Calculated properties

reaction Ni(dmap)2* → Ni(CH3N(CH3)CH2C(CH3)O)(dmap)* + H* on Ni/Si-terminated NiSi(111) precovered with 2.6 N(CH3)2 per nm², 1.54 nm² cell, dmap: 1-dimethylamino-2-propoxide / rev-vdW-DF2 (remark: the layer rearranges into a higher form than its reference, and a lower one may exist; a lower path, on which other bonds change too, may exist) / C–H distance in the transition state, breaking bond: 2.98 angstrom / imaginary frequency of the transition state (magnitude, rigid slab): 243 cm-1 / q_Bader(ads) at the TS: -1.82 e / zero-point energy contribution to the forward activation barrier: -0.20 eV
CH2CHNCH* → CHCHNCH* + H* on the Al-terminated NiAl(100) surface / rev-vdW-DF2 / C–H distance in the transition state, breaking bond: 1.55 angstrom / imaginary frequency of the transition state (magnitude, rigid slab): 1059 cm-1 / q_Bader(ads) at the TS: -3.16 e / zero-point energy contribution to the forward activation barrier: -0.23 eV